Computed values

In2Al4P5As in No. 156
functional: HSE06
calculated largest Eg near the Fermi energy: 2.103 eV
calculated energy separation between the highest filled and lowest empty states: 2.103 eV

SrMgPd5P2 in P4/mmm, neutral Mg-on-P antisite, 36-atom cell
functional: HSE06
average DOS within approximately ±0.4 eV of the Fermi level: 0.241 states/eV per atom

GeSSe in No. 25, 2D sheet, 3 layers
functional: r2SCAN+D3(BJ)
remark: doubtful: the gap is so narrow that the bands may be crossed or inverted
calculated VBM–CBM gap: 0.13 eV

intermetallic LaScAl4 in No. 51, Cd at the Al position (CdAl) (site 1 of 3), 1 in 16
functional: r2SCAN
average DOS within approximately ±0.4 eV of the Fermi level: 0.549 states/eV per atom

CaCr2Se4 (calcium chromium selenide) in No. 10, neutral H interstitial (H_i), 28-atom cell
functional: B3PW91
remark: doubtful: the k-mesh, or the interpolation on it, may be too coarse
calculated energy separation between the highest filled and lowest empty states: 0.000 eV

BaAl4S7 (barium aluminum sulfide) in No. 31, As at the S position (AsS) (site 3 of 4), 1 in 14
functional: LDA
remark: doubtful
calculated largest Eg near the Fermi energy: 1.724 eV

Sc3VO6 (scandium vanadium oxide) in No. 148, Hf at the vanadium position (Hf_V) (site 2 of 2), 1 in 4
functional: PBEsol
remark: doubtful: two programs disagree under PBEsol
substitution energy E_sub: -2.75 eV

Mg4CdGeS4Te2 in No. 8
functional: PBEsol
atomic volume: 20.7 Å³/atom

intermetallic BaCd in No. 51
functional: HSE06
average DOS within approximately ±0.4 eV of the Fermi level: 0.770 states/eV per atom
polycrystalline shear modulus in the Voigt-Reuss-Hill approximation: 14.46 GPa
Hill-averaged Young's modulus: 34.67 GPa
elastic tensor component C11: 34.23 GPa
elastic tensor component C12: 11.64 GPa
elastic tensor component C44: 17.06 GPa

(101) intermetallic W4Pt5Cu surface in No. 123, 10.8 Å film
functional: HSE06
calculated VBM–CBM gap: 0.00 eV

NbCr2Se6 (niobium chromium selenide) in No. 12, 2D sheet, 1 layer
functional: r2SCAN
average DOS within approximately ±0.2 eV of the Fermi level: 0.350 states/eV per atom
spin polarization near the Fermi level: 54.34 %
largest single-site spin moment (m_max): 2.837 Bohr magnetons

VMn3Se6 (vanadium manganese selenide) in No. 146, Co at the Mn position (Co_Mn) (site 2 of 3), 1 in 9
functional: HSE03
remark: not the ground state
total spin moment ms of the cell: 38.11 Bohr magnetons
largest single-site spin moment (m_max): 4.041 Bohr magnetons